DFT results

formula & space group & theory & E$_{f}$ [eV atom⁻¹] \\
\hline
CuPt$_{14}$Ge & R3m, No. 160 & DFT-PBEsol & -0.09 \\
Mo$_{16}$RuMg$_{7}$O$_{56}$ & P1, No. 1 & hybrid DFT (HSE06) & -2.10 \\
Pt$_{20}$OsNi$_{15}$Co$_{4}$ & I4/m, No. 87 & DFT-PBEsol & -0.06 \\
Pd$_{16}$Li$_{21}$H$_{21}$ & I4/mmm, No. 139 & DFT (r2SCAN) & -0.42 \\